[r2SCAN] triclinic Pb4S3O5 in P1: D_calc = 7.731 g/cm³, ⟨dNN⟩ = 2.221 Å, unit-cell parameter a = 5.285 Å, b lattice parameter = 5.791 Å, length of lattice vector c = 7.081 Å, mean O–neighbor distance (3 nearest neighbors) = 2.264 Å
[mTASK] magnesium aluminate spinel, under uniaxial strain of +2% in the [110] direction: theoretical Eg = 8.14 eV